Formula  Space group  Case  Theory  Remark  Result
triclinic ZnInGe  P-1  -  HSE  -  volume per atom 21 Å^3/atom
full-Heusler Co2FeAl  -  Ag_Fe, 1-in-8 replacement  r²SCAN  -  length of lattice vector a 5.697 angstrom; ⟨dNN⟩ (dopant site, 8-fold coordination) 2.511 angstrom; atomic volume change ΔΩ/Ω0 2.050 %
cubic MnCoPtGa  F-43m  -  HSE  doubtful: it includes the strain energy of another functional's geometry  ΔEf -0.6 eV per atom
hexagonal Pd2Sn  P-62m  -  GGA-PBEsol  doubtful  mean density of states in a window of roughly ±0.2 eV centred on EF 0.283 states/eV per atom
hexagonal AcAt3 (0001)  P63/m  4.9 Å thin film  sX-LDA  -  calculated band gap Eg 3.8 eV
cubic Rb2LiInF6  Fm-3m  Tl_Rb, 1-in-8 replacement  HSE  -  ΔE_sub 2.3 eV
trigonal MgCd2Zn3S6 (10-10)  P31m  17.6 Å thin film  PBEsol+D3  -  conduction band minimum below the vacuum level 4.1 eV
BaI4  P-1  -  GGA-PBEsol  -  lowest optical phonon frequency at Γ (imaginary shown as negative) 24.90 1/cm
D03 Fe3Ge  -  Co_Fe (next to 4 Fe and 4 Ge), 1-in-24 replacement  PBEsol+DMFT  -  highest long-lived on-site d-electron moment in the paramagnetic (PM) phase 2.434 μ_B; maximum short-time (τ = 0) d-shell moment 2.667 μ_B
monoclinic In4AlP4Sb  Cm  -  r²SCAN  -  volume per atom 26 Å^3/atom
NbMoCr2C2  P4mm  (110) surface, 8.6 Å film  GGA-PBEsol  -  mean density of states in a window of roughly ±0.2 eV centred on EF 0.773 states/eV per atom
trigonal Ta6NbVC4  P3m1  Mo_V, 1-in-4 replacement  GGA-PBEsol  -  length of lattice vector a 3.080 angstrom; lattice constant c 19.49 angstrom; ⟨dNN⟩ (dopant site, 3-fold coordination) 2.117 angstrom; atomic volume change ΔΩ/Ω0 0.346 %
cubic Rh7Pd  Fm-3m  Li_Pd, 1-in-4 replacement  r²SCAN  -  mean density of states in a window of roughly ±0.4 eV centred on EF 1.389 states/eV per atom
monoclinic SrCa4MgO6  C2/m  -  vdW-DF-cx  doubtful: it includes the strain energy of another functional's geometry  ΔEf -3.1 eV per atom
monoclinic Ta4W3Mo4 (110)  C2/m  13.3 Å thin film  HSE  doubtful: it includes the strain energy of another functional's geometry  surface energy γ 3.4 J m-2
rhombohedral Mn5Al8  -  Cu_Mn (next to 7 Al and 5 Mn), 1-in-10 replacement  PBEsol+DMFT  -  highest long-lived on-site d-electron moment in the paramagnetic (PM) phase 2.481 μ_B; maximum short-time (τ = 0) d-shell moment 2.941 μ_B